Simulation summary

formula  space group  system  functional  result  experiment
CaMg2PdPt  Cmcm, No. 63  -  DFT-PBEsol  formation energy -0.63 eV/atom  -
TiSiC2  P6_3mc, No. 186  -1.5% biaxial strain in the (10-10) plane  LAK  calculated smallest direct gap 1.354 eV  -
IrO2  P42/mnm  +3% uniaxial strain along [001]  DFT-r2SCAN  phonon-limited resistivity at 300 K 8.7 μΩ cm  unstrained IrO2 (rutile, P42/mnm): resistivity = 49 μΩ cm (300 K)
rhombohedral Ni3C  -  -  DFT-r2SCAN  formation energy 0.05 eV/atom  Ni3C (hexagonal, R-3c): formation enthalpy = 36 kJ/mol, or 0.0933 eV/atom (298 K)
ordered Mg0.25Hg0.5Zn0.25Te  P3m1, No. 156  -  r2SCAN0  calculated band gap 1.75 eV  -
D019 WIr3  -  -  DFT-HSE06  formation energy -0.42 eV/atom  -
VInF3  Pm-3m, No. 221  -3% biaxial strain in the (111) plane, other dimensions held  GW (G0W0 from HSE06)  calculated band gap 2.86 eV  -
ordered Ga0.25Al0.75N  Cm, No. 8  -  DFT-r2SCAN  shear modulus (Hill average) 127.2 GPa; Young's modulus (Hill average) 317.1 GPa; Poisson's ratio (Hill average) 0.247; Vickers hardness (empirical estimate) 19.20 GPa; longitudinal speed of sound in a polycrystal 9.690 km/s  -